Calculated properties

| Compound | System | Functional | Remark | a_iso (139La, atom with the most spin, q = -1) [MHz] |
|---|---|---|---|---|
| O vacancy with 2 neighboring O replaced by 2 N, near the a-La2O3/a-SiO2 interface | 1.8 Å into the amorphous La2O3 from interface 1 | HSE06 | one site in one model; this method missed its lab check | 405.9 |